## NiCo4Rh [P3m1, #156], at 6 gigapascals
GGA-PBEsol results
net magnetic moment μ: 1.3 μB per atom

## Fe2PtCo [Pmmm], on the lattice of Fe2PtPd
GGA-PBEsol results
net magnetic moment μ: 1.9 μB per atom

## In2Mn6CN [P4/mmm, #123], (001) in-plane biaxial strain of -0.5%
GGA-PBEsol results
net magnetic moment μ: 0.8 μB per atom

## PdNi7 [Pmmm], +1.5% biaxial strain in the (001) plane
LDA results
net magnetic moment μ: 0.6 μB per atom